First-principles data

a-Al₂O₃ slab with 7.2 surface OH per nm², reaction [C6H6N]* + Mo(C6H6)2 → [C6H6N]Mo(C6H6)* + C6H6 at a full inhibitor layer of aniline (bound by aniline + OH* → C6H6N* + H2O; 4.5 per nm²), 1.11 nm² cell by HSE06-D3(BJ)//r²SCAN+rVV10 (remark: not checked against measurements; a higher saddle may lie on the way; a structure isn't fully relaxed; from a constrained structure, not a true saddle; one patch of a glass that a learned potential made; the slab has a lower form) -> ETS relative to the separated reactants 5.02 eV
amorphous Si₃N₄ with 4.3 NH₂ and 4.3 NH per 100 Å² of surface, reaction Mo(CO)6 → Mo(CO)5* + CO at a full inhibitor layer of trichloro(propyl)silane (bound by Si(nPr)Cl3 + H* → SiC3H7Cl2* + HCl; 2.6 per nm²), less one molecule per cell,, 1.16 nm² cell by r²SCAN+rVV10 (remark: not checked against measurements; its edge-sharing tetrahedra may be unusually reactive; one patch of a glass that a learned potential made; the slab has a lower form) -> ETS relative to the separated reactants 1.35 eV, ΔE‡ (from the adsorbed state) 1.87 eV, change in transition-state energy on inhibition, inhibited minus uninhibited, most favourable site on each surface 0.81 eV, energy change of reaction from isolated reactants to adsorbed products 0.78 eV, ΔEr for non-interacting reactants going to non-interacting products 0.91 eV
methylated a-SiO₂ slab modeling SiOCH, bearing 2.8 Si-CH₃ groups and 1.4 OH groups per nm², reaction C-H* + RuO4 → C-(RuO4·H)* at a full inhibitor layer of pivalic acid (bound by tBuCOOH + OH* → C5H9O2* + H2O; 0.7 per nm²), 1.45 nm² cell by HSE06-D3(BJ)//r²SCAN+rVV10 (remark: not checked against measurements; one patch of a glass that a learned potential made; the slab may have a lower form) -> ETS relative to the separated reactants 0.77 eV, ΔE‡ (from the adsorbed state) 1.45 eV, change in transition-state energy on inhibition, inhibited minus uninhibited, most favourable site on each surface 0.18 eV, energy change of reaction from isolated reactants to adsorbed products -1.68 eV
bare W(110), reaction [C2H6N]* + Hf(OtBu)4 → OtBu* + [C2H6N]Hf(OtBu)3 (Hf(OtBu)4 = tetrakis(tert-butoxo)hafnium) at a full inhibitor layer of bis(dimethylamino)dimethylsilane (bound by SiMe2(NMe2)2 → SiC4H12N* + C2H6N*; 1.3 per nm²), 1.48 nm² cell by r²SCAN+rVV10 (remark: not checked against measurements; from a constrained structure, not a true saddle) -> ETS relative to the separated reactants 3.56 eV, ΔE‡ (from the adsorbed state) 4.48 eV
bare Ru(0001) surface, reaction HfCl4 → HfCl3* + Cl* at a full inhibitor layer of isopropanol (bound by iPrOH → C3H7O* + ½ H2; 3.8 per nm²), 1.57 nm² cell by optB88-vdW//r²SCAN+rVV10 (remark: not checked against measurements; the inhibitors move aside, over an unknown barrier; the top may be a constrained point on the way into the layer) -> ETS relative to the separated reactants -0.13 eV, change in transition-state energy on inhibition, inhibited minus uninhibited, most favourable site on each surface 2.11 eV
a-HfO₂ slab with 6.7 surface OH per nm², reaction O-H* + HfCp(NMe2)3 → O-Hf(C5H5)(NMe2)2* + HNMe2 (HfCp(NMe2)3 = (cyclopentadienyl)tris(dimethylamido)hafnium) at a full inhibitor layer of benzenethiol (bound by PhSH + OH* → C6H5S* + H2O; 4.2 per nm²), less one molecule per cell,, 1.19 nm² cell by ωB97M-V//r²SCAN+rVV10 (remark: not checked against measurements; a surface atom is drawn up, over an unknown barrier; from a constrained structure, not a true saddle; one patch of a glass that a learned potential made; the true top may be higher) -> ETS relative to the separated reactants -0.23 eV, ΔE‡ (from the adsorbed state) 0.86 eV, change in transition-state energy on inhibition, inhibited minus uninhibited, most favourable site on each surface 1.58 eV
bare Mo(110) surface, reaction Mo(NtBu)2(NMe2)2 → Mo(NtBu)2(NMe2)* + NMe2* (Mo(NtBu)2(NMe2)2 = bis(tert-butylimido)bis(dimethylamido)molybdenum) at a full inhibitor layer of (dimethylamino)trimethylsilane (bound by SiMe3(NMe2) → SiC5H14N* + ½ H2; 2.0 per nm²), 1.54 nm² cell by optB88-vdW//r²SCAN+rVV10 (remark: not checked against measurements; the inhibitors move aside, over an unknown barrier) -> ETS relative to the separated reactants 0.89 eV, ΔE‡ (from the adsorbed state) 2.13 eV, change in transition-state energy on inhibition, inhibited minus uninhibited, most favourable site on each surface 4.91 eV